First-principles data

[DFT-r2SCAN] PtFeTa4 in P4/mcc: unit-cell parameter a = 6.207 Å, cell parameter along the c axis = 5.144 Å, D_calc = 16.33 g/cc, ⟨dNN⟩ = 2.569 Å, shortest interatomic contact = 2.569 Å
[rVV10] Pd2Mo (0001) in R-3m, 6.7 Å thick layer: N(E) within ~0.2 eV of EF = 1.137 states/eV per atom
[HSEsol] BiMgBaH (101) in P4/nmm, 8.4 Å thick layer: valence band maximum below the vacuum level = 4.61 eV
[DFT-HSE06] ZnCd3O8 in R-3: ΔEf = -0.60 eV atom⁻¹
[DFT-PBEsol] Ni4Pd3Co2 (001) in C2/m, 5.5 Å thick layer: N(E) within ~0.2 eV of EF = 1.294 states/eV per atom, DOS spin polarization near EF = -70.23 %, maximum spin magnetic moment on a single atom = 2.046 Bohr magnetons
[DFT-r2SCAN] Ti6Ge2Pt in P-62m: ΔEf = -0.67 eV atom⁻¹
[DFT-PBEsol] Fe5Al6 in C2/m, Ru substituting for Fe (8-fold site), 1 in 15: N(E) within ~0.4 eV of EF = 0.828 states/eV per atom, DOS spin polarization near EF = -41.86 %, total spin moment per cell = 12.35 Bohr magnetons, maximum spin magnetic moment on a single atom = 1.825 Bohr magnetons
[DFT-r2SCAN] Co5CrAs in P4/mmm, neutral As-on-Co antisite (As_Co) (12-fold site), supercell of 28 atoms (remark: doubtful: the cells may be in different spin or electronic states, so their differences needn't come from the stated change): N(E) within ~0.4 eV of EF = 0.926 states/eV per atom, DOS spin polarization near EF = 33.76 %, total spin moment per cell = 5.674 Bohr magnetons, maximum spin magnetic moment on a single atom = 1.922 Bohr magnetons
[r2SCAN+SOC] Pt2SSe3 in P21/m, sheet, 1 layer: CBM depth below vacuum = 4.39 eV
[DFT-PBEsol] Mo3As in Pm-3n: ΔEf = -0.07 eV atom⁻¹
[DFT-HSE06] K2Se5 (110) in C2/m, 12.3 Å thick layer: calculated energy band gap = 2.06 eV
[DFT-HSE06] Cu5Au (10-10) in P-62m, 11.7 Å thick layer (remark: doubtful): work function φ = 4.25 eV